Task: estimate the DFT-PBEsol result for NbTi (Pm$\bar{3}$m, #221) (lattice fixed to that of NbRu).
Answer: mean nearest-neighbor separation 2.717 angstrom and ⟨d$_{NN}$⟩ (Ti site, 8-fold coordination) 2.717 angstrom

Task: estimate the DFT-PBEsol result for CoGe$_{7}$Ni$_{7}$Si (Cm, #8) (+2.25% biaxial (100) strain at constant perpendicular cell length).
Answer: mean nearest-neighbor separation 2.337 angstrom, smallest first-neighbour distance of nickel 2.279 angstrom and longest Ni bond length in the first coordination shell 2.918 angstrom

Q: What does DFT-PBEsol give for AgAuPt$_{2}$ (C2/m, #12) ([100]–[010] shear strain: +3.38%)?
A: The mean nearest-neighbor separation is 2.776 angstrom, the smallest first-neighbour distance of gold is 2.777 angstrom and the longest Au bond length in the first coordination shell is 2.875 angstrom.

Task: estimate the DFT-PBEsol result for AsIn$_{2}$P (Cm, #8) (+1.6% biaxial (001) strain at constant perpendicular cell length).
Answer: mean nearest-neighbor separation 2.594 angstrom, smallest first-neighbour distance of arsenic 2.630 angstrom and longest As bond length in the first coordination shell 2.670 angstrom